Calculated properties

Ba2CaOsO6 [Fm-3m] by GGA-PBEsol (remark: doubtful) => shortest distance from Os to its first shell of neighbours 1.925 Å, longest distance from Os to its first shell of neighbours 1.925 Å
monoclinic IrOsS$_4$ [P2/m, No. 10] by rVV10 => shortest distance from Os to its first shell of neighbours 2.394 Å, longest distance from Os to its first shell of neighbours 2.406 Å